Crystal, Symmetry, Functional, Result
Pt4GaBi5, C2/m, r2SCAN, Re(ε) at 633 nm -6.7; ε_2 at 633 nm 23
MgNiPt₂, No. 123, r2SCAN, distance between the nearest magnesium and platinum atoms 2.63 Å; distance between the nearest nickel and platinum atoms 2.63 Å